DFT results

SiO2 on Si0.75Ge0.25(110) strained to Si, O atom (bonded to 2 Si at 1.62 Å with an angle of 128°; 2.2 Å from the defect's centre; 5.3 Å into the amorphous SiO2 from the interface) at a Si dangling bond (backed by three O) with added Cl (charge 0; 4.6 Å into the amorphous SiO2 from the interface) in a stack | DFT-HSE06 (remark: one small model of the interface) | intrinsic-atomic-orbital (IAO) charge of O (ground state) -0.91 e
all-amorphous ZrO2-on-SiO2 stack, O atom (bonded to 2 Si at 1.65 to 1.66 Å and 1 Zr at 2.37 Å; 3.6 Å from the defect's centre; 0.7 Å into the amorphous SiO2 from the interface) at interstitial H (charge +1; 0.9 Å into the amorphous ZrO2 from the interface) in a stack | DFT-HSE06 (remark: one small model of the interface; includes a wider rearrangement of the stack) | intrinsic-atomic-orbital (IAO) charge of O (ground state) -0.90 e
amorphous HfO2 on amorphous In3GaZn2O8, O atom (bonded to 1 W at 1.78 Å and 1 Ga at 1.90 Å with an angle of 133°; bonded to the added W; 2.4 Å into the amorphous In3GaZn2O8 from the interface) at W on In's site with added H (charge +4; 4.5 Å into the amorphous In3GaZn2O8 from the interface) in a stack | DFT-HSE06 (remark: one small model of the interface; includes a wider rearrangement of the stack) | intrinsic-atomic-orbital (IAO) charge of O (ground state) -0.64 e
amorphous HfO2 on amorphous In2O3, O atom (bonded to 1 H at 0.98 Å and 3 In at 2.19 to 2.28 Å; bonded to the added H; 3.1 Å into the amorphous In2O3 from the interface) at an In vacancy with added 3 H (charge +6; 3.0 Å into the amorphous In2O3 from the interface) in a stack | DFT-HSE06 (remark: one small model of the interface; includes a wider rearrangement of the stack; an unsure alignment) | intrinsic-atomic-orbital (IAO) charge of O (ground state) -0.74 e
all-amorphous HfO2-on-SiO2 stack, O atom (bonded to 1 Si at 1.62 Å and 1 Hf at 1.98 Å with an angle of 130°; 2.4 Å from the defect's centre; 1.5 Å into the amorphous SiO2 from the interface) at interstitial H (charge -1; 1.5 Å into the amorphous SiO2 from the interface) in a stack | DFT-HSE06 (remark: one small model of the interface) | intrinsic-atomic-orbital (IAO) charge of O (ground state) -0.86 e
Al2O3/Ga-terminated GaSb(001), O atom (bonded to 1 Al at 1.81 Å and 2 Ga at 1.89 to 1.95 Å; 0.5 Å into the amorphous Al2O3 from the interface) in a stack | DFT-HSE06 (remark: one small model of the interface) | intrinsic-atomic-orbital (IAO) charge of O (ground state) -0.79 e